Calculated properties

sX-LDA run on Cu2GeSSe2 in Cmc21 finished: calculated smallest direct gap = 1.082 eV, median energy of the optical transitions = 4.259 eV